Calculated properties

| Formula | Symmetry | Case | Method | Remark | Result |
|---|---|---|---|---|---|
| tetragonal Ag2 Ba1 Ga1 Ge1 (100) surface | P4/nmm, no. 129 | 4.5 Å thick | PBEsol | - | work function Φ 3.1 eV |
| VB | Pnma | (001) surface, 8.5 Å film | HSE06 | doubtful: it includes the strain energy of another functional's geometry | specific surface energy 4.5 J/m2 |
| Sc6IrCo5 | Cmmm | (010) surface, 13.1 Å film | PBEsol | - | work function Φ 3.9 eV |
| rhombohedral Sc3 Ti3 Zn7 | R3m, no. 160 | - | r2SCAN | doubtful | ΔE_mix vs. R3̄m Sc₆Zn₇ and R3̄m Ti₆Zn₇ 33.34 meV per atom |
| PtNiGe2 | P21/m | Au substituting for Pt, 25% Au | PBEsol | - | DOS within ~0.4 eV of EF 0.352 states/eV per atom |
| rhombohedral perovskite LaCuO₃ | - | Gd(La), substituted fraction x = 1/8 | PBEsol+DMFT | - | max. long-lived d moment (PM state) 0.110 μB; instantaneous d-shell moment (maximum over sites) 0.942 μB |
| CaZnP | C2/m | (110) surface, 11.2 Å film | PBEsol | - | specific surface energy 1.1 J/m2 |
| Ba4CaAg | P4/mmm | (110) surface, 5.8 Å film | HSE06 | doubtful: it includes the strain energy of another functional's geometry | specific surface energy 0.3 J/m2 |